{"compound": "Ba3Sr2Pd", "space_group": "Immm", "system": "(100) surface, 8.7 Å film", "method": "MS-PBEl", "work function [eV]": 2.34}